Simulation summary

Formula	Symmetry	System	Functional	Remark	Result
B2 CoAl	-	Cr replacing Co, sublattice concentration 1/16	PBEsol	-	average DOS within approximately ±0.4 eV of the Fermi level 0.532 states/eV per atom; spin polarization P close to the Fermi level -11.53 %; total spin magnetic moment of the cell 2.517 Bohr magnetons; maximum local spin moment 2.311 Bohr magnetons
Sn5Ge5Si2	Cm	neutral vacancy on the Si sublattice (site 2 of 2), simulation box of 36 atoms	PBEsol	doubtful: it relaxed to a cell whose proportions differ from the given one's by over 8%	average DOS within approximately ±0.4 eV of the Fermi level 0.220 states/eV per atom
Pt2Ge	I4/mmm	-	r2SCAN+SOC	-	average DOS within approximately ±0.4 eV of the Fermi level 0.279 states/eV per atom
InGa3PSb3	P1	Ge replacing Sb (next to 3 Ga and 1 In), sublattice concentration 1/12	PBEsol	-	average DOS within approximately ±0.4 eV of the Fermi level 0.151 states/eV per atom
TiSn2S2Te2Se2	C2/m	-	r2SCAN-L	-	average DOS within approximately ±0.4 eV of the Fermi level 0.300 states/eV per atom
Sr2Pt4Ga3Sb	P-4m2	neutral Sb-on-Ga antisite (5-fold site), 30-atom cell	r2SCAN+rVV10	-	average DOS within approximately ±0.4 eV of the Fermi level 0.391 states/eV per atom
NbMoS2Se2	-	P substituting for S (next to 1 Mo and 2 Nb) in a sheet, 1 in 12	HSEsol	-	average DOS within approximately ±0.4 eV of the Fermi level 0.300 states/eV per atom
Hf6RuS	P-1	-	BEEF-vdW	-	average DOS within approximately ±0.4 eV of the Fermi level 0.655 states/eV per atom
KAg2	P63/mmc	Hf replacing K, sublattice concentration 1/12	SCAN+rVV10	-	average DOS within approximately ±0.4 eV of the Fermi level 0.366 states/eV per atom
YRhP	I41md	-	HSE06	-	average DOS within approximately ±0.4 eV of the Fermi level 0.362 states/eV per atom
TiHf4NbC6	P3m1	N replacing C (site 1 of 6), sublattice concentration 1/24	HSE06	-	average DOS within approximately ±0.4 eV of the Fermi level 0.141 states/eV per atom
TaW3S2Se6	P-6m2	Sb replacing Se (site 2 of 3), 16.7% Sb doping	LDA+SOC	-	average DOS within approximately ±0.4 eV of the Fermi level 0.362 states/eV per atom